DFT results

Cl-covered Si0.5Ge0.5(100) surface (2×1, 1 Cl on each dimer atom), etch step (*Si)GeCl3 → *SiCl + GeCl2(g) (GeCl2 leaving; once the site has reacted with 2 HCl), site: Ge, initial bonds (Å): Cl 2.15, Cl 2.15, Cl 2.15, Si 2.43, bonds broken: 2.15 and 2.43 Å, cell area: 1.22 nm² / HSE06-D3(BJ)//r2SCAN+rVV10 (remark: r2SCAN+rVV10 missed its lab check on barriers; includes the strain of a crowded layer; may include the relief of strain in an etched pit; one random arrangement of the alloy) / reverse barrier (from the adsorbed products) 1.07 eV
fluorinated anatase TiO2(101) with terminal F at 5.2 per nm² and bridging F at 5.2 per nm², etch step *TiF + *O + HF(g) + H2O(g) → *TiF-F + *O-H + H2O(g), where F is shared with Ti (HF splitting its H-F bond over TiF and O, with H2O as the proton's relay), at a site with one Ti that starts bonded to O at 1.86, O at 1.93, O at 1.93, O at 1.96, O at 2.00 and F at 1.98 Å, 1.16 nm² cell / HSE06-D3(BJ)//r2SCAN+rVV10 (remark: not checked against measurements; a barrierless path may exist; a higher saddle may lie on the way; the product is barely a minimum; the saddle covers only a later part of the step; the saddle covers only part of the step) / reverse barrier (from the adsorbed products) 0.01 eV
chlorinated monoclinic HfO2(-111), with 9.2 Cl per nm², ligand transfer Cl* + Si(CH3)3(NMe2) → NMe2* + SiCl(CH3)3, which hands NMe2 to a top Hf atom (originally bonded to 4 O and 3 Cl), 1.31 nm² cell / RPBE//r2SCAN+rVV10 (remark: r2SCAN+rVV10 missed its lab check on barriers; a far lower form of the product probably exists; a higher saddle may lie on the way; includes the strain of a crowded layer) / reverse barrier (from the adsorbed products) 1.68 eV
W(110) with a terrace Cl coverage of 5.3 nm⁻², etch step *WOCl3 + *Cl → WOCl4(g) (the W is an adatom, and takes Cl from the terrace), 1.13 nm² slab cell / RPBE//r2SCAN+rVV10 (remark: not checked against measurements) / reverse barrier (from the adsorbed products) 0.06 eV